1. TiMoRu2P2 [P21/m]: r2SCAN density 8.31 g/cm3, E$_{hull}$ (compound itself excluded from the hull) -13 meV atom⁻¹, cohesive energy (E$_{coh}$) 5.79 eV atom⁻¹, total DOS at the Fermi energy 0.38 per eV per atom
2. 10 µm of 2H-C, doped to 2e15 cm⁻³: VASP (PBE) (remark: an upper limit) log₁₀ J$_{tun}$ at breakdown -20 A/cm²